r2SCAN, initial state alone run on LiTe3 (space group No. 166), element: Te finished: mean initial-state Te 3d5/2 core-level binding energy = 572.78 eV, site-to-site spread (max − min) of Te 3d5/2 binding energies in the initial-state approximation = 1.02 eV